DFT-r2SCAN run on wurtzite InN (space group P6_3mc), Ag_In finished: Bader charge of the Ag atom (defect charge +2) = 0.58 e, Bader charge of the Ag atom (defect charge +1) = 0.78 e
DFT-r2SCAN run on rhombohedral YOF (space group R-3m), Ag_i (remark: this charge state isn't settled) finished: Bader charge of the Ag atom (defect charge +4) = 0.94 e, Bader charge of the Ag atom (defect charge +3) = 0.94 e
DFT-r2SCAN run on rhombohedral BaTiO3 (space group R3m), Ag on Ba's site finished: Bader charge of the Ag atom (defect charge +1) = 1.14 e, Bader charge of the Ag atom (defect charge -1) = 0.70 e
DFT-r2SCAN run on tausonite (TiSrO3), Ag_Sr finished: Bader charge of the Ag atom (defect charge +3) = 1.19 e, Bader charge of the Ag atom (defect charge +1) = 1.14 e, Bader charge of the Ag atom (defect charge -1) = 0.69 e